Computed values

DFT (r2SCAN) predicts that Sc2NbCu [P4/mmm] has a L* (CIELAB colour) of 81, an a* of -2, a CIELAB yellow-blue coordinate b* of 9 and a chroma (C*ab) of 9. r2SCAN+rVV10 gives MgSnTe₂ [R3̄m] a L* (CIELAB colour) of 77, an a* of 0.00, a CIELAB yellow-blue coordinate b* of 3 and a chroma (C*ab) of 3. DFT (r2SCAN) predicts that HfTi₄Mn [C2/m] has a L* (CIELAB colour) of 80, an a* of -1, a CIELAB yellow-blue coordinate b* of 0.00 and a chroma (C*ab) of 1. DFT (r2SCAN) predicts that La₂ScZn₃Ga₄ [P4̄m2] has a L* (CIELAB colour) of 81, an a* of 2, a CIELAB yellow-blue coordinate b* of 2 and a chroma (C*ab) of 3. DFT (r2SCAN) gives Mg3RhIn [C2/m] a L* (CIELAB colour) of 79, an a* of 0.00, a CIELAB yellow-blue coordinate b* of -2 and a chroma (C*ab) of 2. DFT (r2SCAN) gives SrPt2Al9 [I41/amd] a L* (CIELAB colour) of 84, an a* of 2, a CIELAB yellow-blue coordinate b* of 0.00 and a chroma (C*ab) of 2. DFT (r2SCAN) predicts that TiGaGe [Cmcm] has a L* (CIELAB colour) of 78, an a* of -3, a CIELAB yellow-blue coordinate b* of 2 and a chroma (C*ab) of 3. DFT (r2SCAN) gives La₃ZnIn₂ [P3̄m1] a L* (CIELAB colour) of 82, an a* of -4, a CIELAB yellow-blue coordinate b* of 2 and a chroma (C*ab) of 5.